Calculated properties

r2SCAN+rVV10 run on substrate-free SnO2 film (tetragonal rutile, P42/mnm) with (100) orientation and 6 layers of cations, 2×1 cell, with 1 × (O added as a peroxide) on each face per 30 Å² cell (remark: not checked against measurements) finished: spacing between cation layers 1 and 2 (counted from the surface, mean of both faces) = 2.396 Å, spacing between cation layers 2 and 3 (counted from the surface, mean of both faces) = 2.377 Å, spacing between cation layers 3 and 4 (counted from the surface, mean of both faces) = 2.377 Å